First-principles data

Compound; Case; Theory; Remark; Result
β-phase Si3N4(0001) with surface group densities of 6.0 nm⁻² (NH2) and 6.0 nm⁻² (NH); reaction N-H* + HfCp(NMe2)3 → N-Hf(C5H5)(NMe2)2* + HNMe2 (first ligand exchange), cell cross-section 1.50 nm² parallel to the surface; r2SCAN+rVV10; -; product-state bond length of the newly formed Hf–N bond 2.06 angstrom
θ-TaN(0001), with a full layer of NH in the places of the next N; reaction N-H* + HfCl4 → N-HfCl3* + HCl, 0.89 nm² cell; r2SCAN+rVV10; its electronic state is in doubt; bond distance of the new Hf-N bond in the final state 2.09 angstrom